At the r2SCAN meta-GGA level, the recoil ejection of H from the surface of Si0.5Ge0.5(100)-(2×1), with one H on each dimer atom, then modified (added HF: 2.4 per nm²) (kick along the outward normal to the H atom, which has 1 H-Ge bond to the surface and lies 1.66 Å below the highest atom, 1.22 nm² cell at 0 K) shows a pre-kick H-Ge surface-attachment bond length of 1.54 Å and a QTAIM charge of the kicked H atom prior to the kick of -0.26 e.